CrLaOS₂(001) surface (Pnma) by r2SCAN+rVV10 → semilocal EA 3.35 eV, IE (semilocal DFT) 4.81 eV
CuGeAsTe (Pmn2₁) by r2SCAN meta-GGA → volumetric mass density 5.78 g/cm^3, formation energy ΔEcp relative to the most competing phases 16 meV/atom, cohesive energy of the solid 3.31 eV/atom, N(EF) 0.14 per eV per atom
Ni₉ScLu₂ (R3m) by r2SCAN meta-GGA → volumetric mass density 9.58 g/cm^3, formation energy ΔEcp relative to the most competing phases 1 meV/atom, cohesive energy of the solid 4.96 eV/atom, N(EF) 0.75 per eV per atom
SnBeAg₂Te₄(110) surface (I4̄), slab: large by the study of adsorption in HSE06 (starting from r2SCAN's structures) → HSE06 adsorption energy of CO -0.03 eV
SnGa₁₁Nb₁₈ (C2), dilute Sn dopant by r2SCAN meta-GGA (remark: with the Sn on Nb) → enthalpy of solution of the dopant at saturation 0.60 eV
Bi₁₅O₂₄B(101̄) surface (P1) by r2SCAN meta-GGA → specific surface energy 0.2 J/m2
shandite-type In₂Ni₃Se₂ by r2SCAN meta-GGA (remark: the magnetic order is undecided) → max. atomic moment 0.08 μB, saturation magnetic polarisation Js 0.02 T, Fermi-level spin polarization magnitude 20 %, lowest energy among non-FM spin configurations, referenced to FM 0.0 meV per magnetic atom
HgAuLu₂(110) surface (Fm3̄m) by BEEF-vdW, on RPBE's structures → BEEF-vdW hydrogen adsorption energy E_ads -0.62 eV, CO adsorption energy (BEEF-vdW) -1.06 eV, BEEF-vdW adsorption energy difference E_ads(H) − E_ads(CO) 0.45 eV
beta-Ca₃N₂ by the study of doping limits (r2SCAN, against HSE06's band edges) → n-type Fermi-level pinning position below the conduction band edge -0.75 eV, lowest Fermi level attainable by p-type doping, referenced to the VBM 0.57 eV
HgPb26 (Fm-3m), (111) surface by r2SCAN meta-GGA → adsorption energy of intact NH₃ (r²SCAN) -0.24 eV
Bi₂InRb₃ (Ibam) by r2SCAN+rVV10 → bulk modulus B 12 GPa
Al₁₂Sr₇RaO₂₄Se₂ (R3m) by r2SCAN meta-GGA → shear modulus 35 GPa, Young's modulus 92 GPa
Fe₄YGe₂ (P4₂/mnm) by r2SCAN meta-GGA → volumetric mass density 7.14 g/cm^3, formation energy ΔEcp relative to the most competing phases 69 meV/atom, cohesive energy of the solid 4.64 eV/atom, N(EF) 0.50 per eV per atom
Zn₁₆Si₁₆Sb₃₁P(001) surface (C2) by r2SCAN meta-GGA → specific surface energy 0.7 J/m2
Pt5TlP (P4/mmm) by r2SCAN meta-GGA → volumetric mass density 17.83 g/cm^3, formation energy ΔEcp relative to the most competing phases -8 meV/atom, cohesive energy of the solid 5.11 eV/atom, N(EF) 0.20 per eV per atom
cubic W₂HfO₈ by r2SCAN meta-GGA → self-trapped hole level depth 2.71 eV, self-trapped hole (STH) binding energy 1.046 eV
BiAg₃O₃ (I4₁) by HSE06 hybrid DFT → theoretical VBM–CBM gap 2.6 eV
GaNbGe (Fdd2) by r2SCAN+rVV10 → volume 16 Å3/atom
AlGaCa₂O₅ (Ima2) by r2SCAN meta-GGA → volumetric mass density 4.02 g/cm^3, formation energy ΔEcp relative to the most competing phases 15 meV/atom, cohesive energy of the solid 5.70 eV/atom
SrLaMgTaO6 (Pc) by r2SCAN meta-GGA → volume 13 Å3/atom
Pd₅B₂ (C2/c) by r2SCAN meta-GGA → formation energy from the elements -0.3 eV/atom [experiment: formation enthalpy = -179.3 kJ/mol (Mn5C2 type)]
SrPrCuSe3 (Pnma) by HSE06 hybrid DFT (remark: 4f levels left out) → theoretical VBM–CBM gap 1.8 eV
Ti₂HfP (Cmcm) by r2SCAN meta-GGA → volume 17 Å3/atom
TiFeCoAl (F-43m) by r2SCAN meta-GGA → volume 12 Å3/atom